{"formula": "α-RuI₃", "sg": "R-3", "xc": "r²SCAN+rVV10", "volume [Å^3/atom]": 33}
{"formula": "C₁₀H₂₂N₄S₂", "sg": "P2₁/c", "xc": "r²SCAN+rVV10", "average Bader volume of C [Å^3]": 9.4, "average Bader volume of H [Å^3]": 5.9, "average Bader volume of N [Å^3]": 15.3, "average Bader volume of S [Å^3]": 31.6}